DFT results

| Compound | Space group | Case | Method | Result |
|---|---|---|---|---|
| monoclinic Rb2Se4Sn2Sr | C2/m | (010) surface, 6.3 Å thin film | HSE06 | surface energy 0.34 J m⁻² |
| orthorhombic Pb4Se5Sn | Immm | (100) surface, 8.6 Å thin film | AM05 | E_vac − E_VBM 4.41 eV |